First-principles data

Ag2FeLa5 [Pbam, no. 55]; HSE (remark: doubtful: it includes the strain energy of another functional's geometry); E_f 0.09 eV/atom
V2HfMoO8 [Cmm2]; HSE (remark: doubtful: it includes the strain energy of another functional's geometry); E_f -2.60 eV/atom
PbIn3Pd2 [Fmm2, no. 42]; r²SCAN; E_f -0.38 eV/atom
thenardite-type cadmium orthosilicate; MS-B86bl (remark: doubtful: it includes the strain energy of another functional's geometry); E_f -1.70 eV/atom